First-principles data

## CuGa4MnSe8 (R3m), on the lattice of CuIn4MnSe8
HSE06 results
mean density of states in a window of roughly ±0.4 eV centred on E_F: 0.157 states/eV per atom
spin polarisation near the Fermi level: 89.72 %
maximum local spin moment: 4.463 μB

## TaNb3Co8Al4 (Pm-3m)
PBEsol results
mean density of states in a window of roughly ±0.4 eV centred on E_F: 0.530 states/eV per atom
spin polarisation near the Fermi level: 9.43 %
maximum local spin moment: 0.992 μB

## Cu2ZnGeSTe3 (Amm2)
WC results
mean density of states in a window of roughly ±0.4 eV centred on E_F: 0.373 states/eV per atom

## PbPt10Si (Pmmm)
PBEsol results
mean density of states in a window of roughly ±0.4 eV centred on E_F: 0.781 states/eV per atom
isotropic shear modulus μ (Hill approximation): 48.19 GPa
aggregate Young's modulus Y (VRH): 135.6 GPa
ν_VRH: 0.407
longitudinal wave speed c_L in a polycrystal: 3.953 km/s
v_t (polycrystal): 1.567 km/s

## NiCo3Ir (Imm2), (010) plane strained biaxially by -1%
r2SCAN+SOC results
mean density of states in a window of roughly ±0.4 eV centred on E_F: 1.042 states/eV per atom
maximum local spin moment: 1.925 μB
maximum absolute local orbital moment: 0.089 μB

## SrCa2Cu9 (R-3m), -3% biaxial strain in the (0001) plane
WC results
mean density of states in a window of roughly ±0.4 eV centred on E_F: 0.436 states/eV per atom

## NiPd2Sc (P4/mmm), FM
LDA results
mean density of states in a window of roughly ±0.4 eV centred on E_F: 0.968 states/eV per atom
maximum local spin moment: 0.001 μB

## Ba2AgKSb2 (P-6m2)
PBEsol results
mean density of states in a window of roughly ±0.4 eV centred on E_F: 0.267 states/eV per atom

## ZnCo3Mn5V3 (P3m1)
PBEsol results
mean density of states in a window of roughly ±0.4 eV centred on E_F: 1.244 states/eV per atom
spin polarisation near the Fermi level: -2.05 %
maximum local spin moment: 0.589 μB

## Ta2Sc2BC2 (P1)
OFR2 results
mean density of states in a window of roughly ±0.4 eV centred on E_F: 0.399 states/eV per atom

## Nb4Ti3N7 (R-3m)
optB88-vdW results
mean density of states in a window of roughly ±0.4 eV centred on E_F: 0.463 states/eV per atom

## SnCu6O8 (Fm-3m)
r²SCAN results
mean density of states in a window of roughly ±0.4 eV centred on E_F: 0.433 states/eV per atom

## AlCo2Mn (P4/mmm)
OFR2 results
mean density of states in a window of roughly ±0.4 eV centred on E_F: 0.593 states/eV per atom
spin polarisation near the Fermi level: 63.47 %
maximum local spin moment: 2.891 μB

## Au3CuNi2Pt6Ir4 (P1), pressure: 1.5 GPa
PBEsol results
mean density of states in a window of roughly ±0.4 eV centred on E_F: 1.170 states/eV per atom

## AuCoBa2N2 (Pmmm), with the lattice vectors of Ba2CoCuN2
AM05 results
mean density of states in a window of roughly ±0.4 eV centred on E_F: 0.632 states/eV per atom
maximum local spin moment: 0.689 μB

## Ta2Mo2S3Te5 (P3m1)
rVV10 results
mean density of states in a window of roughly ±0.4 eV centred on E_F: 0.482 states/eV per atom
spin polarisation near the Fermi level: -2.43 %
maximum local spin moment: 0.203 μB

## AlPt2Cr (P4/mmm)
r2SCAN+SOC results
mean density of states in a window of roughly ±0.4 eV centred on E_F: 0.329 states/eV per atom
maximum local spin moment: 3.581 μB
maximum absolute local orbital moment: 0.046 μB

## Co2GdGe2 (I4/mmm), applied [001]–[100] shear of +1.5%
PBEsol+U results
mean density of states in a window of roughly ±0.4 eV centred on E_F: 0.703 states/eV per atom
maximum local spin moment: 6.936 μB

## FeGe2 (iron digermanide) (P4/mmm), FM
MS0 results
mean density of states in a window of roughly ±0.4 eV centred on E_F: 0.371 states/eV per atom
spin polarisation near the Fermi level: -15.97 %
maximum local spin moment: 1.885 μB
experiment: FeGe2 (I4/mcm): ordered moment = 1 μB (for Fe, 4.2 K, approximate)

## ZrV4S10 (P-3m1)
LDA results
mean density of states in a window of roughly ±0.4 eV centred on E_F: 0.666 states/eV per atom
spin polarisation near the Fermi level: 26.01 %
maximum local spin moment: 0.757 μB

## NiSe2 (nickel diselenide) (Pbca)
LDA results
mean density of states in a window of roughly ±0.4 eV centred on E_F: 0.646 states/eV per atom

## Fe4Co3NiB4 (Amm2)
vdW-DF-cx results
mean density of states in a window of roughly ±0.4 eV centred on E_F: 0.930 states/eV per atom
spin polarisation near the Fermi level: -29.21 %
maximum local spin moment: 1.903 μB

## Ag5SbO4S (P4/nmm)
revTPSS results
mean density of states in a window of roughly ±0.4 eV centred on E_F: 0.140 states/eV per atom

## BiPtS (P2_13)
WC results
mean density of states in a window of roughly ±0.4 eV centred on E_F: 0.442 states/eV per atom

## CoHf15 (Cmmm)
r²SCAN results
mean density of states in a window of roughly ±0.4 eV centred on E_F: 1.317 states/eV per atom

## In8Ge3 (C2/m), +3.6% biaxial strain in the (001) plane, other dimensions held
vdW-DF-C09 results
remark: doubtful
mean density of states in a window of roughly ±0.4 eV centred on E_F: 0.477 states/eV per atom

## GaNiPt4 (Cmmm), non-spin-polarized
r²SCAN results
mean density of states in a window of roughly ±0.4 eV centred on E_F: 0.834 states/eV per atom

## VTi3SiC2 (Cmcm)
r2SCAN+SOC results
mean density of states in a window of roughly ±0.4 eV centred on E_F: 0.397 states/eV per atom

## Nb3ZrSe8 (R-3m), (0001) plane strained biaxially by -1.2%
rev-vdW-DF2 results
mean density of states in a window of roughly ±0.4 eV centred on E_F: 0.520 states/eV per atom
total energy per atom referenced to zero strain: 3.127 meV atom⁻¹
avg. in-plane stress (+ = tension): -1.758 GPa

## Al2CoRu2Nb (Pmma)
r2SCAN+rVV10 results
mean density of states in a window of roughly ±0.4 eV centred on E_F: 0.300 states/eV per atom
spin polarisation near the Fermi level: 5.08 %
maximum local spin moment: 0.450 μB

## Cu12AgNiGe2 (Imm2)
r²SCAN results
mean density of states in a window of roughly ±0.4 eV centred on E_F: 0.322 states/eV per atom

## Ni8Pt2FeMn5 (P-1), (001) plane strained biaxially by -2%
PBEsol results
mean density of states in a window of roughly ±0.4 eV centred on E_F: 1.300 states/eV per atom
spin polarisation near the Fermi level: 18.09 %
maximum local spin moment: 2.660 μB
avg. in-plane stress (+ = tension): -5.046 GPa